Simulation summary

[revTPSS] Sr2CuPdCl8 (space group Fmmm) (remark: not the ground state; doubtful: it includes the strain energy of another functional's geometry): ΔE_mix vs. I4/mcm SrCuCl4 and I4/mcm SrPdCl4 = -0.119 meV per atom